Computed values

r2SCAN meta-GGA gives tetragonal ordered YCu2Ge0.5Si1.5 (P-4m2) a mean atoms-in-molecules (AIM) basin volume for Y of 15.1 Å^3, a mean atoms-in-molecules (AIM) basin volume for Cu of 14.6 Å^3, a mean atoms-in-molecules (AIM) basin volume for Ge of 17.8 Å^3 and a mean atoms-in-molecules (AIM) basin volume for Si of 17.6 Å^3.
r2SCAN meta-GGA predicts that tetragonal CeTcAsN (P4/nmm) has a reflectivity for light of wavelength 450 nm of 35 %, a reflectivity for light of wavelength 550 nm of 45 %, a reflectivity for light of wavelength 633 nm of 45 % and a reflectivity for light of wavelength 650 nm of 46 %.